Computed values

1. HfZr6N7 [No. 139], point defect C_N (site 1 of 4), with 14.3% carbon: optB88-vdW average DOS within approximately ±0.4 eV of the Fermi level 0.309 states/eV per atom